Relaxed structures from a DFT study of the reaction O-H* + SbCl3 → O-SbCl2* + HCl (first ligand exchange) on α-cristobalite SiO2(101) with 4.9 single silanols per nm²

They can include metastable forms and reference structures, such as a clean host or a free molecule. Learned potentials proposed many of the starting structures, and made any amorphous part.

A slab (Cl2H15O64SbSi32), relaxed in r2SCAN+rVV10 with the first 40 atoms held:
114
Lattice="12.8567 0 0 -2.0524 12.6918 0 0 0 25" pbc="T T F"
H 7.08 2.814 6
H 3.353 5.987 6
H -0.375 9.16 6
H 8.755 12.333 6
H 1.73 0.184 6.474
H 10.859 3.357 6.474
H 7.132 6.53 6.474
H 3.405 9.703 6.474
O 5.86 1.102 7.332
O 2.133 4.275 7.332
O 11.262 7.448 7.332
O 7.535 10.621 7.332
Si 6.589 2.542 7.355
Si 2.862 5.715 7.355
Si -0.866 8.888 7.355
Si 8.264 12.061 7.355
Si 2.254 0.295 7.843
O 9.267 0.518 7.774
Si 11.383 3.467 7.843
O 5.539 3.691 7.774
Si 7.656 6.64 7.843
O 1.812 6.864 7.774
Si 3.929 9.813 7.843
O 10.941 10.037 7.774
O 0 2.816 7.898
O 9.129 5.989 7.898
O 5.402 9.162 7.898
O 1.675 12.335 7.898
Si 5.232 0.017 8.345
O 2.383 1.84 8.29
Si 1.505 3.19 8.345
O 11.512 5.013 8.29
Si 10.634 6.363 8.345
O 7.785 8.186 8.29
Si 6.907 9.536 8.345
O 4.058 11.358 8.29
O 7.806 2.577 8.414
O 4.078 5.75 8.414
O 0.351 8.923 8.414
O 9.481 12.096 8.414
Si 9.104 1.723 8.84
Si 10.778 11.239 8.849
O 10.41 2.672 8.863
Si 5.379 4.892 8.85
O 6.678 5.852 8.864
Si 1.645 8.065 8.851
O 2.956 9.013 8.867
O -0.772 12.19 8.865
O 5.275 0.617 9.846
O 1.552 3.799 9.838
O 10.672 7.024 9.815
O 6.943 10.123 9.852
O 8.875 1.151 10.325
O 5.201 4.308 10.344
O 1.404 7.501 10.346
O 10.554 10.678 10.345
O 9.262 5.307 11.184
Si 4.658 0.356 11.313
O 0.182 2.108 11.311
Si 0.949 3.532 11.307
Si 10.027 6.729 11.258
Si 6.314 9.916 11.32
O 1.815 11.633 11.289
O 5.468 8.536 11.352
O -0.096 4.718 11.641
O 8.982 7.899 11.641
O 5.351 11.162 11.649
O 3.637 1.557 11.661
Si 9.443 1.357 11.822
O 10.894 0.663 11.931
Si 5.715 4.5 11.868
Si 1.926 7.644 11.868
Si 11.086 10.832 11.864
O 3.398 6.989 11.982
O -0.298 10.184 11.984
O 7.2 3.902 12.07
O 9.615 2.916 12.212
Si 8.746 4.272 12.325
O 5.802 6.068 12.265
O 2.056 9.19 12.333
O -1.656 12.375 12.33
Si 12.401 1.057 12.358
O 2.122 3.563 12.416
O 11.197 6.723 12.372
Si 4.91 7.407 12.358
Si 1.223 10.577 12.358
O 5.808 0.353 12.45
O 7.477 9.885 12.452
O 8.401 0.651 12.82
Si 3.439 2.695 12.803
O 4.697 3.716 12.837
Si -0.355 5.852 12.763
Si 8.817 9.026 12.795
O 10.078 10.027 12.83
Si 5.135 12.281 12.806
O 0.918 6.848 12.852
O 12.464 1.793 13.81
O 8.934 4.972 13.787
O 1.354 11.317 13.804
O 5.011 8.042 13.861
H 9.833 4.962 14.144
O -0.718 5.152 14.187
H 3.349 1.076 14.328
O 3.243 2.03 14.26
H -0.344 4.278 14.346
H 8.567 7.385 14.283
O 8.647 8.344 14.256
O 5.053 11.588 14.261
H 12.106 1.307 14.559
H 4.886 7.429 14.588
H 1.327 10.784 14.6
Cl 8.171 12.005 15.268
Sb 6.259 10.588 15.422
Cl 5.353 11.552 17.374
